First-principles data

PBE+D3(BJ) predicts that Mo₄SeS₇ in Cm, monoclinic has a lattice constant a of 24.95 Å, a lattice constant b of 3.164 Å, a lattice constant c of 5.477 Å, a density of 5.410 g/cm³, a mean distance to the nearest neighbour of 2.408 Å and a β of the conventional cell of 102.7 °.
PBEsol gives FeCoPtNi in Pm, monoclinic a lattice constant a of 6.991 Å, a lattice constant b of 2.611 Å, a lattice constant c of 8.565 Å, a density of 12.86 g/cm³, a mean distance to the nearest neighbour of 2.484 Å and a β of the conventional cell of 114.0 °.
PBEsol predicts that Ru₄IrNi₃ in Fmm2, orthorhombic has a lattice constant a of 5.264 Å, a lattice constant b of 8.276 Å, a lattice constant c of 9.148 Å, a density of 12.88 g/cm³, a mean distance to the nearest neighbour of 2.555 Å and a shortest distance from Ir to its first shell of neighbours of 2.587 Å.
PBE gives GeSiO₄ in P6₃, hexagonal a lattice constant a of 5.130 Å, a lattice constant c of 8.950 Å, a density of 2.681 g/cm³, a mean distance to the nearest neighbour of 1.646 Å, a shortest distance from Si to its first shell of neighbours of 1.615 Å and a longest distance from Si to its first shell of neighbours of 1.636 Å.